compound & space group & system & method & remark & result \\
\hline
t-KNbO$_{3}$(001) (space group P4mm) between Co-terminated CoAl(001) electrodes in short circuit & - & 16 cation planes thick, ending in NbO2 below and KO above, CsCl-type CoAl strained to fit the film, abrupt single-domain model, polarized toward the top interface, reached by spontaneous reversal from the opposite polarity & spin-polarized r²SCAN+rVV10 on geometries relaxed without spin & the same calculation in HSE06 missed its lab check; sensitive to the k-mesh; carriers spilled into the film in r2SCAN+rVV10, so barriers and fields reflect a pinned band edge, not the interface & electron barrier (interface that the polarization points away from) 0.42 eV; electron barrier (interface that the polarization points toward) -0.24 eV; hole barrier (interface that the polarization points away from) 1.56 eV; hole barrier (interface that the polarization points toward) 2.22 eV \\
orthorhombic (Pca2_1) Hf$_{0.5}$Zr$_{0.5}$O$_{2}$(001) ferroelectric capacitor with O-terminated IrO$_{2}$(100) electrodes at zero bias & - & 10 cation planes thick, ordered alloy, rutile IrO2 strained to fit the film, abrupt single-domain model, polarization counted from cubic fluorite & LDA on r²SCAN+rVV10 geometries & not checked against measurements; the film became distorted at an interface & out-of-plane electric field in the film (negative if it opposes the polarization) -8.3 MV/cm \\
surface reaction HCHO(ads) → CH$_{2}$(ads) + O(ads) on Rh(111) precovered with 1.9 ethylcyclopentadienyl groups per nm² & - & 1.57 nm² of surface per periodic cell & rev-vdW-DF2 & this method missed its lab check on clean surfaces' barriers; any barrier to entering the layer is left out & energy of the transition state relative to the gas-phase reactant 0.01 eV \\
the aqueous cleavage of the Ge-Si bond of Ge(SiH3)2(OH)-SiH3 (a cluster model of SiGe) by water (helped by H3PO4) & - & 3 further explicit waters, etchant at 1 mol/L, direct path with no adduct & LC-ωPBE-D3(BJ)/SMD//B3LYP-D4 & this method missed its lab check; the change with temperature is unreliable; ωB97M-V's barriers for Ge and SiGe are far above those from measured etch rates & log10 of the Eyring rate per bond in s⁻¹ (80 °C, 1 mol/L of etchant) -15.1; log10 of the Eyring rate per bond in s⁻¹ (160 °C, 1 mol/L of etchant) -11.7 \\
NZr & Fm$\bar{3}$m & scandium-on-zirconium substitution & PBEsol on r²SCAN geometries & not checked against measurements & solution energy (against bulk Sc and bulk Zr) -0.50 eV \\
indium zinc oxide (amorphous, 1 In per 3 Zn) & - & Zn atom (bonded to 4 O; 3.48 Å from the defect) at interstitial H (charge -1; as H on metal; nearest metals Zn at 1.6 Å, Zn at 1.7 Å, Zn at 2.7 Å, In at 2.9 Å and Zn at 3.2 Å) & HSE06 on r²SCAN geometries & such values missed their lab check; a learned potential made the glass; usually not the lowest form at this charge; includes a lasting rearrangement of the glass & quadrupole coupling C_Q of ⁶⁷Zn 22.5 MHz \\
interstitial H near the GeO$_{2}$/Ge(110) interface & - & 1.3 Å inside a-GeO$_{2}$ from interface 2, O coordination number 1 (q = +1) and 1 (q = -1) & HSE06 & one site in one model; one charge is only metastable; the H stays a proton, with its electrons on the stack's own atoms; its depth differs with its charge; this method missed its lab check & transition level above valence band of Ge (+1/-1) 0.75 eV; transition level below conduction band of Ge (+1/-1) -0.09 eV; transition level above valence band of amorphous GeO2 (+1/-1) 4.14 eV; transition level below conduction band of amorphous GeO2 (+1/-1) 1.05 eV \\
InP & - & germanium-on-phosphorus substitution, charge 0, spin 1/2, about C1 symmetry, nucleus: Ge with 4 In at 2.57 to 2.70 Å, part of the defect and with the most spin & HSE06 & sensitive to the k-mesh; the isotropic part lacks core polarization & isotropic ⁷³Ge hyperfine coupling a 8.19 MHz; axial ⁷³Ge hyperfine coupling b (A∥ = a + 2b) -16.8 MHz \\
glassy AlOF & - & ligand transfer F* + SiHCl(CH3)2 → H* + SiFCl(CH3)2, which hands H to a top Al atom (originally bonded to 4 F and 2 O), simulation cell with a 1.39 nm² cross-section parallel to the surface & r²SCAN+rVV10 & one site of one small amorphous model; the starting site has a lower form & length of the new H-Al bond in the product 1.57 Å \\
monoclinic HfO2 & P21/c & N on O's site next to Zr on Hf's site, charge 0, spin 1/2, on the O site with 3 Hf at a mean 2.08 Å, about C1 symmetry, nucleus: Hf with 6 O at 2.04 to 2.23 Å and 1 N at 2.10 Å, 2.1 Å from the atom with the most spin & r²SCAN on HSE06 geometries & this charge is never the stable one; the isotropic part lacks core polarization & isotropic ¹⁷⁷Hf hyperfine coupling a -27.1 MHz; axial ¹⁷⁷Hf hyperfine coupling b (A∥ = a + 2b) -0.91 MHz \\
zinc-blende AlAs & F-43m & Be on Al's site next to interstitial H, charge 0, atom: As with 1 Be at 2.23 Å and 3 Al at 2.46 Å, 2.2 Å from the defect & r²SCAN & - & Bader charge of As (ground state) -2.02 e; change in the Bader charge of As (from the perfect crystal) -0.03 e \\
an O vacancy with 2 La in place of 2 Hf beside it near the interface of amorphous HfO2 on amorphous SiO2 & - & 2.7 Å into the amorphous HfO2 from interface 1 & HSE06 & one site in one model; includes a wider rearrangement of the stack; a lower structure may be missing; a hybrid's energy for a metal is a doubtful reference; not checked against measurements & passivation reaction energy (negative if exothermic) exchanging atoms with double hcp La and hcp Hf (Fermi level at mid-gap of amorphous HfO2) -0.40 eV \\
polar o-phase (Pca21) HfO$_{2}$ containing uncompensated O vacancies at a site concentration of 1.56% & - & biaxially strained (0%) (001) film, Hf$_{32}$O$_{63}$ cell, single-domain polarization reversal passing through the tetragonal phase & r²SCAN+rVV10 & - & volume per cation site (at the transition state) 33.14 Å³; calculated band gap (at the transition state) 2.00 eV \\
CoSi$_{2}$ & Fm$\bar{3}$m & chromium-on-cobalt substitution & r²SCAN & - & Bader charge of Cr 0.19 e; magnetic moment of Cr 1.97 μB; shortest Cr-Si distance 2.40 Å \\
Si(001)–Si$_{3}$N$_{4}$ interface & - & N atom (bonded to 3 Si at 1.71 to 1.79 Å; 4.9 Å from the defect's centre; 0.2 Å into the amorphous Si3N4 from the interface) at interstitial H (charge -1; 0.8 Å into the Si from the interface) in a stack & HSE06 & one small model of the interface & intrinsic-atomic-orbital (IAO) charge of N (ground state) -1.10 e \\
Pmc21 MgZnO$_{2}$ doped with 1.3×10^21 cm^-3 Ce on Mg sites (6.25% substitution) & - & periodically doped ordered alloy, neutral impurities, r2SCAN cell parameters from before doping & r²SCAN & the same calculation in HSE06 missed its lab check; dopant states pin the Fermi level, so the carrier count is an estimate & change from spin-orbit coupling in the optical effective mass (undoped host with as many electrons in rigid bands) 0.0 % \\